DFT (r2SCAN) run on V5O12 (space group P1, No. 1), Ti substituting for vanadium (Ti_{V}) (site 5 of 5), 20% Ti doping finished: lattice constant a = 4.857 Å, lattice constant b = 5.271 Å, lattice constant c = 7.500 Å, mean distance from the doped site to its 2 nearest neighbours = 1.796 Å, change in volume per atom = 2.345 %